We ran r²SCAN+rVV10 on TmAgS2 (Pmc2_1) and found that its E_f is -1.36 eV atom⁻¹.